First-principles data

With PBEsol, we obtain for ordered Si₀.₅Sn₀.₅ (R3̄m) a near-Fermi-level density of states (DOS, window half-width ≈ 0.2 eV) of 0.269 states/eV per atom, a Fermi velocity averaged over the Fermi surface of 4.506 10⁵ m/s, a shear modulus (VRH average) of 20.33 GPa, a polycrystalline Young's modulus (Hill) of 54.11 GPa, a second-order elastic constant C11 of 70.10 GPa and a second-order elastic constant C12 of 37.69 GPa.
Calculations on CuPt₂Al (P3m1) (at 10 GPa) with PBE yield a near-Fermi-level density of states (DOS, window half-width ≈ 0.2 eV) of 0.453 states/eV per atom and a Fermi velocity averaged over the Fermi surface of 5.749 10⁵ m/s.
Calculations on ScAuSi (P6̄m2) (-1.5% biaxial strain in the (0001) plane) with AM05 (remark: doubtful: the average over energy may be far from the value at the Fermi level itself, and can even change the other way) yield a near-Fermi-level density of states (DOS, window half-width ≈ 0.2 eV) of 0.361 states/eV per atom.
With PBEsol, we obtain for Pt₃NiGeSi₃ (Pm) (+3% uniaxial strain along [001]) a near-Fermi-level density of states (DOS, window half-width ≈ 0.2 eV) of 0.307 states/eV per atom, a total energy per atom referenced to zero strain of 6.993 meV/atom and an applied uniaxial stress (σ > 0 for tension) of 5.043 GPa.
Calculations on TaCrAlC (P3̄m1) with AM05 yield a near-Fermi-level density of states (DOS, window half-width ≈ 0.2 eV) of 0.468 states/eV per atom.
With LDA, we obtain for CuAlNBr (R3m) a near-Fermi-level density of states (DOS, window half-width ≈ 0.2 eV) of 0.380 states/eV per atom and a Fermi velocity averaged over the Fermi surface of 3.222 10⁵ m/s.
With LDA+SOC, we obtain for SrZnSi₃ (I4mm) a near-Fermi-level density of states (DOS, window half-width ≈ 0.2 eV) of 0.320 states/eV per atom.
Calculations on Mo2NbCN2 (P3m1) (on the lattice of Ta2NbCN2) with optB88-vdW yield a near-Fermi-level density of states (DOS, window half-width ≈ 0.2 eV) of 0.349 states/eV per atom.